When Cl segregant at the Σ11 (113)[1-10] STGB in fcc Rh (substituting for Rh 1.6 Å from the boundary plane, one solute atom per 0.84 nm²) is calculated with r²SCAN (remark: this method missed its lab check), the segregation energy ΔE_seg from a bulk Rh substitutional site (negative if bound) is -0.35 eV.